Task: estimate the OFR2 result for orthorhombic SrCuO₂.
Answer: density of states within about 0.2 eV of the Fermi level 0.581 states/eV per atom, spin polarisation near the Fermi level -8.87 % and largest spin moment on one atom 0.372 μB

Q: What does SCAN+rVV10 give for CoAg4Cu3 (P3m1) (+1.5% biaxial strain in the (10-10) plane)?
A: The density of states within about 0.2 eV of the Fermi level is 0.369 states/eV per atom, the spin polarisation near the Fermi level is -21.48 % and the largest spin moment on one atom is 1.873 μB.